DFT results

monoclinic HfO2 (P21/c), F on O's site next to interstitial H, in its lowest form at each charge / HSE06 hybrid DFT (remark: the pair may not be bound; not checked against measurements) / min eig(P_ij), elastic dipole tensor, q = +2, E_F − E_VBM = 0 (positive for expansion) -3.9 eV / P_2 (principal elastic dipole components ordered P_1 ≤ P_2 ≤ P_3, positive = expansive), q = +2, E_F = E_VBM 3.7 eV / largest elastic dipole eigenvalue at charge +2, Fermi energy at the valence-band maximum (positive if the lattice expands) 9.3 eV
Si substituting for Mo at the coincidence interface of tetragonal MoSi2(110) with bcc Ta(110), one antisite atom per 1.06 nm², matched at 3:7 surface cells, rotated by 24.7°, Ta strained by 1.4% and -3.1% / DFT (PBEsol) (remark: not checked against measurements; an idealized interface, with no sites tried inside the Ta) / min E_seg vs. substitutional solute in bulk MoSi2 (E_seg < 0: segregation favored) -3.15 eV
gas-phase dissociative electron attachment e⁻ + ScHEt2 → ScEt2⁻ + H / PBE0-D3(BJ)//ωB97X-D3(BJ) (remark: not checked against measurements) / thermochemical threshold at 0 K 2.42 eV
the gas-phase dissociative ionization e⁻ + SnCl2(SMe2) → SnCl2⁺ + Me2S + 2 e⁻ / ωB97M-V//ωB97X-D3(BJ) (remark: not checked against measurements) / thermochemical threshold at 0 K 10.79 eV